methyl-terminated amorphous SiO2 with residual OH (2.8 Si-CH3 and 1.4 OH per nm²), a model of SiOCH, tris(dimethylamino)(methyl)silane adsorbed, 1.45 nm² surface unit cell
functional: r²SCAN+rVV10
remark: one patch of a glass that a learned potential made; the slab may have a lower form
minimum N(molecule)–H(surface) distance: 1.67 Å
net QTAIM (Bader) charge of the adsorbed species: 0.08 e

amorphous Si3N4 with 4.3 NH2 and 4.3 NH per nm², tetrakis(dimethylamido)hafnium adsorbed on a full inhibitor layer of butanal (bound by butanal → C4H8O*; 0.9 per nm²), 1.16 nm² cell
functional: r²SCAN+rVV10
remark: one patch of a glass that a learned potential made; the slab has a lower form
minimum N(molecule)–H(surface) distance: 1.98 Å
minimum Hf(molecule)–N(surface) distance: 2.42 Å
h(Hf) of the precursor above the uppermost heavy atom of the unperturbed layer: -2.6 Å
net QTAIM (Bader) charge of the adsorbed species: -0.05 e